DFT results

1. orthorhombic lanthanum indium gallium oxide LaInGa2O6 (Pnma, No. 62): r2SCAN meta-GGA net magnetization 0.0 μB per atom
2. orthorhombic titanium cobalt hydride TiCo2H6 (Immm, No. 71): r2SCAN meta-GGA net magnetization 0.0 μB per atom
3. LaSi3As5 (Pnma): r2SCAN+rVV10 net magnetization 0.0 μB per atom
4. trigonal Bi2B9S9 (P-3m1, No. 164): r2SCAN+rVV10 net magnetization 0.0 μB per atom
5. monoclinic Cr2GeTe3 (P21/m, No. 11): r2SCAN+rVV10 (remark: the magnetic order is undecided) net magnetization 1.1 μB per atom
6. Ba2Mg3O5 (P4/nmm): r2SCAN meta-GGA net magnetization 0.0 μB per atom
7. tetragonal CaNb6Ga intermetallic (I4/mmm, No. 139): r2SCAN meta-GGA net magnetization 0.0 μB per atom
8. tetragonal mercury rhenium oxide HgReO3 (P4mm, No. 99): r2SCAN+rVV10 net magnetization 0.0 μB per atom
9. trigonal RuSiO6 (P-3, No. 147): r2SCAN+rVV10 net magnetization 0.0 μB per atom
10. tetragonal vanadium palladium telluride VPd6Te2 (I4mm, No. 107): r2SCAN meta-GGA net magnetization 0.0 μB per atom
11. monoclinic Na10CaIn8TiS20 (P2, No. 3): HSE06 hybrid DFT net magnetization 0.0 μB per atom
12. orthorhombic zirconium molybdenum oxide ZrMo2O6 (Pnnm, No. 58): r2SCAN meta-GGA net magnetization 0.0 μB per atom
13. orthorhombic GeBPO5 (Pmmn, No. 59): r2SCAN+rVV10 net magnetization 0.0 μB per atom
14. triclinic BaRh2Ge2As4 (P-1, No. 2): r2SCAN meta-GGA net magnetization 0.0 μB per atom
15. tetragonal GeRuSiO6 (P42nm, No. 102): r2SCAN meta-GGA net magnetization 0.0 μB per atom
16. KFeO2 (Pbca): r2SCAN meta-GGA net magnetization 0.0 μB per atom
17. CoSbF6 (P21): r2SCAN+U+rVV10 (remark: the magnetic order is undecided) net magnetization 0.0 μB per atom
18. cubic Ca2Cu3Mn3Tc8O24 (Pm-3, No. 200): r2SCAN+U (remark: the magnetic order is undecided) net magnetization 0.1 μB per atom
19. Cu5GaO4 (P4/mmm): r2SCAN meta-GGA net magnetization 0.0 μB per atom
20. trigonal Co2CuAl3 intermetallic (P-3m1, No. 164): r2SCAN meta-GGA (remark: the magnetic order is undecided) net magnetization 0.0 μB per atom
21. orthorhombic calcium yttrium phosphide Ca2YP (Pmmn, No. 59): r2SCAN meta-GGA (remark: the magnetic order is undecided) net magnetization 0.1 μB per atom
22. Ti2Nb8Te3Se13 (P3m1): r2SCAN meta-GGA (remark: the magnetic order is undecided) net magnetization 0.0 μB per atom
23. hexagonal scandium bismuth telluride Sc2BiTe (P-6m2, No. 187): r2SCAN meta-GGA net magnetization 0.0 μB per atom
24. orthorhombic calcium niobium vanadium nitride CaNbV2N5 (Cmcm, No. 63): r2SCAN meta-GGA net magnetization 0.1 μB per atom
25. monoclinic NbMo3Fe4Si3P (Pm, No. 6): r2SCAN meta-GGA net magnetization 0.0 μB per atom
26. CaGa2WTe6 (P1): r2SCAN meta-GGA net magnetization 0.0 μB per atom
27. K2AgVS4 (Fddd): HSE06 hybrid DFT net magnetization 0.0 μB per atom
28. cubic Cs2SnBr6: r2SCAN+rVV10 net magnetization 0.0 μB per atom
29. rhombohedral nickel chromium oxide NiCr3O6 (R-3m, No. 166): r2SCAN+U (remark: the magnetic order is undecided) net magnetization 0.6 μB per atom
30. orthorhombic Y2Cu5Bi intermetallic (Pmm2, No. 25): r2SCAN meta-GGA net magnetization 0.0 μB per atom
31. hexagonal cobalt arsenide CoAs (P63/mmc, No. 194): r2SCAN+rVV10 (remark: the magnetic order is undecided) net magnetization 0.0 μB per atom
32. RbSrI3 (Cmcm): r2SCAN meta-GGA net magnetization 0.0 μB per atom